HISS predicts that a Si dangling bond (backed by two Si and one O) near the interface of SiO2 on Si(001) (model 3) (0.7 Å into the Si from interface 2, total charge +1, reaction: Si-H → bare Si + H in a nearby bond) (remark: one path at one site in one model; the same calculation in HSE06 missed its lab check) has an energy of the transition state relative to the neutral passivated site alone and a hole at the valence edge of Si of 2.36 eV and an energy of the final state relative to the neutral passivated site alone and a hole at the valence edge of Si of 1.50 eV.
HSE06 gives near-interface Si dangling bond (back bonds: 2 Si, 1 O) in a HfO2/SiO2/Si(001) stack (0.5 Å into the Si from interface 4, the lower (001) face of Si against SiO2, total charge +1, reaction: Si-H → bare Si + H in a nearby bond) (remark: one path at one site in one model; this method missed its lab check) an energy of the transition state relative to the neutral passivated site alone and a hole at the valence edge of Si of 2.53 eV and an energy of the final state relative to the neutral passivated site alone and a hole at the valence edge of Si of 1.63 eV.